DFT results

formula & system & method & isotropic ¹⁴N hyperfine coupling a [MHz] & axial ¹⁴N hyperfine coupling b (A∥ = a + 2b) [MHz] & quadrupole coupling eQVzz/h of ¹⁴N [MHz] & net spin on the atom (in its Voronoi cell) [electrons] \\
\hline
beta-Si3N4 & Si vacancy defect, charge -1, spin 1/2, about C1 symmetry, nucleus: N with 3 Si at 1.74 to 1.75 Å, 2.59 Å from the atom with the most spin & PBEsol on HSE06 geometries & 8.48 & 6.00 & -1.54 & 0.114 \\